{"compound": "CsRb2I3", "space_group": "P-3m1", "method": "r²SCAN", "formation energy [eV/atom]": -1.9}
{"compound": "trigonal TaMoSiC3", "space_group": "P3m1, No. 156", "method": "r²SCAN", "formation energy [eV/atom]": 0.1}
{"compound": "tetragonal Rb2Ba2AsSb", "space_group": "P4mm, No. 99", "method": "r²SCAN", "formation energy [eV/atom]": -0.9}
{"compound": "trigonal Y3Zn2Ga intermetallic", "space_group": "P-3m1, No. 164", "method": "r²SCAN", "formation energy [eV/atom]": -0.5}
{"compound": "NiSn", "space_group": "P63/mmc", "lab value": "NiSn (phase not stated): formation enthalpy -62.7 kJ/mol (298 K)", "method": "GGA-PBEsol", "formation energy [eV/atom]": -0.3}
{"compound": "monoclinic Sr2N2H", "space_group": "C2/c, No. 15", "method": "GGA-PBEsol", "formation energy [eV/atom]": -0.6}
{"compound": "monoclinic CuAlW2O8 (copper aluminum tungsten oxide)", "space_group": "C2/c, No. 15", "method": "r²SCAN", "formation energy [eV/atom]": -2.3}
{"compound": "tetragonal BaCaMg6La4 intermetallic", "space_group": "I4/mmm, No. 139", "method": "PET-OMat-S (machine-learned potential)", "formation energy [eV/atom]": -0.1}
{"compound": "rhombohedral HfNbC2 (hafnium niobium carbide)", "space_group": "R3m, No. 160", "method": "r²SCAN", "formation energy [eV/atom]": -0.7}
{"compound": "triclinic RbCdYBr3Cl3", "space_group": "P1, No. 1", "method": "r²SCAN", "formation energy [eV/atom]": -2.0}
{"compound": "rhombohedral ZnInAsSe", "space_group": "R3m, No. 160", "method": "r2SCAN+D4", "remark": "doubtful: it includes the strain energy of another functional's geometry", "formation energy [eV/atom]": -0.6}
{"compound": "orthorhombic In6P5N", "space_group": "C222, No. 21", "method": "PET-MAD-S 1.6 (machine-learned potential)", "formation energy [eV/atom]": -0.3}
{"compound": "orthorhombic Hf3Cu2Ag intermetallic", "space_group": "Cmm2, No. 35", "method": "optB88-vdW", "remark": "doubtful: it includes the strain energy of another functional's geometry", "formation energy [eV/atom]": -0.1}
{"compound": "orthorhombic VRh intermetallic", "space_group": "Cmmm, No. 65", "method": "AM05", "formation energy [eV/atom]": -0.4}
{"compound": "orthorhombic GaAl4As4Sb", "space_group": "Imm2, No. 44", "method": "LDA", "remark": "doubtful: it includes the strain energy of another functional's geometry", "formation energy [eV/atom]": -0.4}
{"compound": "tetragonal ZrAl2Si (zirconium aluminum silicide)", "space_group": "I4/mmm, No. 139", "method": "RPA@r2SCAN", "formation energy [eV/atom]": -0.5}
{"compound": "InBPSb", "space_group": "R3m", "method": "SG4", "formation energy [eV/atom]": 0.3}
{"compound": "Ga5AlN6", "space_group": "Cmmm", "method": "HSE06", "formation energy [eV/atom]": -0.3}
{"compound": "rhombohedral BaNi4O8 (barium nickel oxide)", "space_group": "R-3m, No. 166", "method": "LDA", "formation energy [eV/atom]": -1.5}
{"compound": "monoclinic SrCa2Zn2P4 (strontium calcium zinc phosphide)", "space_group": "C2/m, No. 12", "method": "r²SCAN", "formation energy [eV/atom]": -1.0}
{"compound": "orthorhombic Y6Zn3AlGa2 intermetallic", "space_group": "Immm, No. 71", "method": "SG4", "formation energy [eV/atom]": -0.5}
{"compound": "trigonal NaCaLuF6 (sodium calcium lutetium fluoride)", "space_group": "P3, No. 143", "method": "SevenNet-0 (machine-learned potential)", "formation energy [eV/atom]": -3.8}
{"compound": "orthorhombic Sr2CoRuFe2Si4", "space_group": "C222, No. 21", "method": "HSE06", "formation energy [eV/atom]": -0.2}
{"compound": "monoclinic Hg2Ge2Bi3As", "space_group": "C2, No. 5", "method": "r2SCAN+rVV10", "formation energy [eV/atom]": 0.2}